Simulation summary

At the r2SCAN level, PdPtBi (C2/m, No. 12) shows an ε″ (interband, 0.5 eV) of 65, an ε″ (interband, 0.75 eV) of 50, an ε″ (interband, 1 eV) of 38, an ε″ (interband, 1.25 eV) of 31, an ε″ (interband, 1.5 eV) of 31 and an ε″ (interband, 2 eV) of 19.
According to r2SCAN, Ta6WMo (I4/mmm, No. 139) has a total DOS at the Fermi energy calculated with SOC of 1.07 per eV per atom.
At the r2SCAN level, Y3Sc4Pd4 (Immm, No. 71) shows an avg. Bader vol. (Y) of 17.9 Å³, an avg. Bader vol. (Sc) of 13.1 Å³ and an avg. Bader vol. (Pd) of 34.8 Å³.
At the HSE06 level, Ba5Sb2O2 (P4/mmm) shows a calculated direct band gap of 0.87 eV, a calculated energy gap including spin-orbit interaction of 0.68 eV and a calculated lowest direct energy gap with spin–orbit effects of 0.68 eV.
According to r²SCAN+rVV10, C17H12O5 (P-1) has a C–H nearest-neighbor distance of 1.08 angstrom, a C–O nearest-neighbor distance of 1.21 angstrom and a C–C nearest-neighbor distance of 1.35 angstrom.
According to r2SCAN, Ti2V4As3N3 (C2/c) has an As 4p electron count per atom (filled states) of 3.6, an occupied As 4p band center relative to the Fermi level of -4.08 eV, a N 2p electron count per atom (filled states) of 4.2 and an occupied N 2p band center relative to the Fermi level of -5.96 eV.
According to r²SCAN+rVV10, Na2MgThTe4 (P2/m) has an E_f of -1.25 eV atom⁻¹.
According to r2SCAN, Zn2GaO2N (Cmc21, No. 36) has an O 2p electron count per atom (filled states) of 5.2, an occupied O 2p band center relative to the valence band maximum of -3.46 eV, a N 2p electron count per atom (filled states) of 4.6 and an occupied N 2p band center relative to the valence band maximum of -2.09 eV.